{"compound": "dissociation of adsorbed Ti(NH2) into adsorbed Ti and adsorbed NH2 on the mixed N/Ti-terminated TiN(100) surface", "method": "optB88-vdW//rev-vdW-DF2", "remark": "this method puts whole depositions too far uphill", "reaction energy at infinite separation of the adsorbed species [eV]": 1.35}
{"compound": "non-crystalline In–Ga–Zn oxide with [In]:[Ga]:[Zn] = 2:2:1", "system": "Zn atom (bonded to 5 O at 1.89 to 2.29 Å), quenched, defect-free, sample ID 4", "method": "LAK on r2SCAN geometries", "remark": "such values missed their lab check; a learned potential made the glass; the sign means little, as η is near 1", "electric quadrupole interaction constant C_Q(⁶⁷Zn) [MHz]": 24.0}
{"compound": "gaseous RhBr3", "system": "name: rhodium tribromide", "method": "PBE0-D3(BJ)//ωB97X-D3(BJ)", "remark": "not checked against measurements; a ground state's spin is unsure", "vertical ionization energy [eV]": 9.31, "vertical electron affinity [eV]": 2.99, "AEA [eV]": 4.08}
{"compound": "isolated neutral Ne–Ca diatomic system", "system": "different orbitals for different spins, lowest state found", "method": "scalar-relativistic r2SCAN", "net unpaired electron count at an internuclear distance of 1.6 Å": 0.00, "net unpaired electron count at an internuclear distance of 1.8 Å": 0.00, "net unpaired electron count at an internuclear distance of 2 Å": 0.00, "net unpaired electron count at an internuclear distance of 2.2 Å": 0.00, "net unpaired electron count at an internuclear distance of 2.4 Å": 0.00, "net unpaired electron count at an internuclear distance of 2.6 Å": 0.00}
{"compound": "Y–Ga co-doped polar o-phase Hf0.5Zr0.5O2 (Pca2_1) with Y on 3.12% and Ga on 3.12% of cation sites, compensated by vacancies on 1.56% of O sites", "system": "at zero stress, single quasirandom Hf15Zr15YGaO63 supercell without domain walls, tensor axes: 1 long axis, 3 along P (P = 0 in fluorite)", "method": "r2SCAN", "remark": "not checked against measurements", "elastic tensor component C11 [GPa]": 337, "elastic tensor component C22 [GPa]": 393, "elastic tensor component C33 [GPa]": 391, "elastic tensor component C23 [GPa]": 130, "elastic tensor component C13 [GPa]": 102, "elastic tensor component C12 [GPa]": 137}
{"compound": "gas-phase ion-pair formation e⁻ + SiMe2(NH2) → SiMe(NH2)⁺ + CH3⁻ + e⁻", "method": "r2SCAN-D4//ωB97X-D3(BJ)", "remark": "not checked against measurements", "reaction threshold energy from thermochemistry at 0 K [eV]": 9.95}
{"compound": "gas-phase dissociative electron attachment e⁻ + Ta(NtBu) → Ta + NtBu⁻", "method": "B2GP-PLYP-D3(BJ)//ωB97X-D3(BJ)", "remark": "not checked against measurements; an atom's spin-orbit lowering may be too small", "reaction threshold energy from thermochemistry at 0 K [eV]": 5.80}
{"compound": "reaction Al(iPr-amd)Cl2* → Al(iPr-amd)Cl* + Cl* on Al-terminated θ-CuAl2(001)", "system": "iPr-amd: N,N'-diisopropylacetamidinate", "method": "harmonic transition-state theory on r2SCAN+rVV10//rev-vdW-DF2", "remark": "the same calculation in rev-vdW-DF2 missed its lab check on barriers", "log10 of the forward rate constant in s⁻¹ at 200 °C": 9.2, "log10 of the forward rate constant in s⁻¹ at 300 °C": 9.9, "log10 of the forward rate constant in s⁻¹ at 400 °C": 10.4, "300 °C reverse rate constant per site at unit coverages, log10(k/s⁻¹)": 10.0, "common logarithm of the reaction probability per molecule striking the surface from the gas at 300 °C": -0.1}
{"compound": "diffusion of the Ti self-interstitial along the coincidence interface of C54 TiSi2(001) with Ru(0001)", "system": "matched at 1:3 surface cells, rotated by 29.9°, Ru strained by 2% and 1.4%, with a the shortest axis and c the longest", "method": "PBEsol", "remark": "the same calculation in r2SCAN missed its lab check; an idealized interface; metastable, as the host can rebuild around the defect; the defect's lowest form includes an antisite, and might come apart; a path might leave an antisite behind", "Em along [110] [eV]": 1.84, "migration energy in the plane, orthogonal to [110] [eV]": 1.84, "lowest-direction migration energy relative to bulk [eV]": 0.75, "migration barrier in the easiest direction minus the bulk's, plus the segregation energy [eV]": 0.26}
{"compound": "Rh", "space_group": "Fm-3m", "system": "free-standing 0.76 nm thick (100) film, 4 atomic layers, with 6.9 N atoms/nm² adsorbed in an ordered layer on the top face, 300 K, current along [001]", "method": "PBEsol on rescaled r2SCAN geometries", "remark": "not checked against measurements", "ballistic conductance per unit width G/W [G₀/nm]": 13.9, "G_ballistic/A [×10¹⁵ S/m²]": 1.43, "ballistic conductance per unit area normalised by its bulk value": 0.596, "electrical conductivity normalized to the bulk value for the same constant relaxation time": 0.347}
{"compound": "surface reaction CH3C(CH3)N_ads → CH3C(CH2)N_ads + H_ads on single-crystal Mo(110)", "method": "RPBE//rev-vdW-DF2", "remark": "not checked against measurements", "reaction energy at infinite separation of the adsorbed species [eV]": -0.49}
{"compound": "gas-phase dissociative ionization e⁻ + InCl(NMe2)2 → In(NMe2)2⁺ + Cl + 2 e⁻", "method": "PBE0-D3(BJ)//ωB97X-D3(BJ)", "remark": "not checked against measurements; a ground state's spin is unsure", "reaction threshold energy from thermochemistry at 0 K [eV]": 10.34}
{"compound": "Ag substituting for one Pd atom in the first layer of the Pd(100) surface", "method": "BEEF-vdW on rescaled rev-vdW-DF2 geometries", "remark": "the same calculation in rev-vdW-DF2 missed its lab check on pure metals", "energy to replace one palladium atom with silver using the elemental solids as reservoirs [eV]": -0.40, "E_seg (vs. equivalent site 3.9 Å deep, negative when this site is preferred) [eV]": -0.34}
{"compound": "low-cristobalite SiO2(101) (single-silanol coverage: 4.9 nm⁻²)", "system": "band of the C-C stretch of CH bonded to two C and Ru (mixed with the bend of CH bonded to two C and Ru; the higher in wavenumber of 2 such; one mode per cell) at the reacting site after the step O-H* + Ru(EtCp)(dmpd) → O-Ru(EtCp)* + Hdmpd (dmpd = 2,4-dimethylpentadienyl), supercell cross-section 1.6 nm²", "method": "r2SCAN+rVV10", "remark": "not checked against measurements; the product may have lower forms", "infrared intensity per cell for polarization perpendicular to the surface [km/mol]": 0.2}
{"compound": "a free-standing (110) film of 6 cation layers cut from tetragonal (P42/nmc) HfO2", "system": "indexed on a 3.6 × 3.6 × 5.2 Å cell, with 2 × (O replaced by NH) on each face per 26 Å² cell", "method": "r2SCAN+rVV10", "remark": "not checked against measurements; it may have no barrier to the lower form; only metastable", "layer-resolved ECoN averaged over both slab faces, cation layer 1 from the surface": 5.3, "layer-resolved ECoN averaged over both slab faces, cation layer 2 from the surface": 6.7, "layer-resolved ECoN averaged over both slab faces, cation layer 3 from the surface": 6.6}
{"compound": "A-La2O3", "system": "Si–O complex (Si_La–O_i), global-minimum configuration found for each charge state", "method": "HSE06", "remark": "not checked against measurements", "change in charged-state formation energy at EF = VBM, q = -1, hydrostatic ΔV/V = -1.5% [meV]": 95, "change in charged-state formation energy at EF = VBM, q = -1, hydrostatic ΔV/V = +1.5% [meV]": -107, "E_form(ε_biax = -2%) − E_form(ε_biax = 0), (001) plane, q = -1, EF = EV [meV]": -326, "E_form(ε_biax = +2%) − E_form(ε_biax = 0), (001) plane, q = -1, EF = EV [meV]": 8, "formation energy at -1% strain under [100] uniaxial stress relative to the unstrained crystal, charge state -1, energetically most favourable orientation, Fermi level at the valence band maximum [meV]": -121, "formation energy at +1% strain under [100] uniaxial stress relative to the unstrained crystal, charge state -1, energetically most favourable orientation, Fermi level at the valence band maximum [meV]": -48}
{"compound": "Al–Ce co-doped polar o-phase HfO2 (Pca2_1) with Al on 12.5% and Ce on 6.25% of cation sites, compensated by vacancies on 3.12% of O sites", "system": "at zero stress, single quasirandom Hf26Al4Ce2O62 supercell without domain walls, tensor axes: 1 long axis, 3 along P (P = 0 in fluorite)", "method": "HSE06", "remark": "not checked against measurements; the polar phase is strongly distorted", "e33 [C m⁻²]": -2.74, "e31 [C m⁻²]": -3.34, "e32 [C m⁻²]": -2.73, "e15 [C m⁻²]": -0.43, "e24 [C m⁻²]": 0.43}
{"compound": "the aqueous cleavage of the Si-O bond of Si(CH3)-O at a corner of the cage Si4O6, whose other corners bear H (a cluster model of a low-k organosilicate) by OH⁻", "system": "3 further explicit waters, etchant at 1 mol/L, associative path", "method": "ωB97M-V/SMD//B3LYP-D4", "remark": "this method missed its lab check", "gas-phase electronic term ΔE‡_gas of the Gibbs energy of activation at 25 °C [kJ mol⁻¹]": -54.9, "solvation part of ΔG_act (continuum model, T = 25 °C) [kJ mol⁻¹]": 40.8, "ΔZPE‡ at 25 °C [kJ mol⁻¹]": 8.2, "thermal enthalpy component of the free energy barrier at 25 °C [kJ mol⁻¹]": -1.9, "activation entropy term −TΔS‡ at 25 °C [kJ mol⁻¹]": 59.3}
{"compound": "C1 Si1", "space_group": "F-43m", "system": "N substituting for C at the Si core of the Lomer edge dislocation, Burgers vector 1/2⟨110⟩, line along ⟨110⟩, glide plane (001), core structure: 5/7 ring, one defect per 12.3 Å of line", "method": "HSE06 on r2SCAN geometries", "remark": "not checked against measurements; the crystal between the cell's cores is strongly sheared", "most stable charge state at the dislocation core with the Fermi level at mid-gap [e]": 1, "stable q (bulk site, EF − EV = Eg/2) [e]": 1}
{"compound": "gaseous RhH(PF3)", "system": "name: hydrido(trifluorophosphine)rhodium", "method": "ωB97X-D3(BJ)", "Hirshfeld atomic charge of Rh [e]": 0.12, "Hirshfeld atomic charge of H [e]": -0.07, "Hirshfeld charge of the trifluorophosphine ligand [e]": -0.05}
{"compound": "Ag atom occupying an Mo site in amorphous MoN", "system": "average over sites", "method": "PBEsol on r2SCAN geometries", "remark": "not checked against measurements; a learned potential made the glass; other atoms move most in some hops; some hops end in hardly any well; only 2 sites gave a value; sites were chosen for an easy hop of the host's atom", "vacancy-mediated migration barrier into an adjacent Mo vacancy [eV]": 0.42}
{"compound": "gaseous SeOF2", "system": "name: difluorooxoselenium", "method": "binary-encounter-Bethe (BEB) theory on Hartree-Fock orbitals with an ωB97M-V threshold", "remark": "not checked against measurements", "electron-impact total ionization cross section (TICS) at 15 eV [Å²]": 0.182, "electron-impact total ionization cross section (TICS) at 20 eV [Å²]": 0.871, "electron-impact total ionization cross section (TICS) at 30 eV [Å²]": 2.71, "electron-impact total ionization cross section (TICS) at 50 eV [Å²]": 4.76, "electron-impact total ionization cross section (TICS) at 70 eV [Å²]": 5.61, "electron-impact total ionization cross section (TICS) at 100 eV [Å²]": 5.96}
{"compound": "Rh1 Se2", "space_group": "Pnma", "system": "r²SCAN geometry, b < c < a setting", "method": "r2SCAN", "remark": "it has a gap, or nearly one, in some functional, so may be no metal", "G/A (ballistic) across (001) [×10¹⁵ S/m²]": 0.0543, "G/A (ballistic) across (100) [×10¹⁵ S/m²]": 0.0582, "G/A (ballistic) across (010) [×10¹⁵ S/m²]": 0.0475, "G/A (ballistic) across (110) [×10¹⁵ S/m²]": 0.0477, "G/A (ballistic) across (101) [×10¹⁵ S/m²]": 0.0548, "G/A (ballistic) across (011) [×10¹⁵ S/m²]": 0.0469}
{"compound": "amorphous InGaZnO4 of low density (5.53 g/cm³)", "system": "O atom (bonded to 1 In, 2 Ga and 1 Zn; to 1 In and 2 Ga without the defect; 3.40 Å from the defect) at an O vacancy holding one H (charge +1; as H on metal; the missing O was bonded to 1 Ga and 2 Zn; nearest metals Zn at 2.1 Å, Ga at 2.2 Å, Zn at 2.5 Å, Zn at 3.3 Å and Ga at 3.8 Å)", "method": "r2SCAN", "remark": "not checked against measurements; a learned potential made the glass; includes a lasting rearrangement of the glass; without the cell's charged background, about 0.2 eV higher per unit of positive charge; with the core hole its sign may differ", "initial-state O 1s core-level shift (CLS) from the mean O binding energy in the defect-free film [eV]": 0.65, "defect-induced initial-state shift in the O 1s binding energy of the same atom [eV]": 0.54}